Computed values

compound	theory	remark	E<sub>a</sub> from the adsorbed reactant [eV]
CH<sub>2</sub>C(ads) → CHC(ads) + H(ads) on CoAl(110) with mixed Al/Co termination	rev-vdW-DF2	this method missed its lab check	0.90
elementary step Ir(cyclo[CH<sub>2</sub>CH<sub>2</sub>CHCHCH<sub>2</sub>CHCHCH])* → Ir* + cyclo[CH<sub>2</sub>CH<sub>2</sub>CHCHCH<sub>2</sub>CHCHCH]* over IrAl(110) with mixed Al/Ir termination	optB88-vdW//rev-vdW-DF2	the same calculation in rev-vdW-DF2 missed its lab check	2.54
SiHOC(CH<sub>3</sub>)(CHC(CH<sub>3</sub>)(O))* → SiOC(CH<sub>3</sub>)(CHC(CH<sub>3</sub>)(O))* + H* on Mo(321)	r²SCAN+rVV10//rev-vdW-DF2	the same calculation in rev-vdW-DF2 missed its lab check	0.04
Al(CH<sub>3</sub>)I(ads) → Al(CH<sub>3</sub>)(ads) + I(ads) on Al<sub>3</sub>Sc(111) with mixed Al/Sc termination	rev-vdW-DF2	this method missed its lab check	0.05